Simulation summary

zinc-blende InP in F-43m, P on In's site next to P on In's site, charge -2, atom: P with 3 In at 2.52 to 2.53 Å, 2.2 Å from the defect / r²SCAN ΔSCF (remark: such values missed their lab check, which had only other elements; one k-point can split like atoms by about 0.3 eV) / P 2p core-level binding energy shift from the defect-free crystal -0.98 eV / initial-state contribution to the P 2p core-level shift relative to the perfect crystal -0.95 eV / final-state contribution to the P 2p core-level shift relative to the perfect crystal -0.03 eV
zinc-blende GaP in F-43m, Zr on Ga's site, charge +1, atom: P with 4 Ga at 2.36 to 2.37 Å, 4.5 Å from the defect / r²SCAN ΔSCF (remark: such values missed their lab check, which had only other elements; one k-point can split like atoms by about 0.3 eV) / P 2p core-level binding energy shift from the defect-free crystal 0.28 eV / initial-state contribution to the P 2p core-level shift relative to the perfect crystal 0.29 eV / final-state contribution to the P 2p core-level shift relative to the perfect crystal -0.01 eV
HfSiO4 in I41/amd, P on Si's site next to a vacancy of O, charge +1, atom: P with 3 O at 1.60 to 1.61 Å, part of the defect / PBEsol ΔSCF on r²SCAN geometries (remark: such values missed their lab check, which had only other elements) / P 2p core-level shift with respect to P_Si in the +1 charge state -1.71 eV
wurtzite GaN in P6_3mc, hexagonal, P_N–Li_Ga, charge -2, atom: P with 3 Ga at 2.19 Å and 1 Li at 2.23 Å, part of the defect / PBEsol ΔSCF on r²SCAN geometries (remark: such values missed their lab check, which had only other elements) / P 2p core-level shift with respect to P_Ga in the +2 charge state -7.10 eV